{"formula": "CCuNb2S2 (0001) surface", "sg": "P3m1, No. 156", "xc": "DFT-PBEsol", "surface energy per unit area [J/m^2]": 0.7}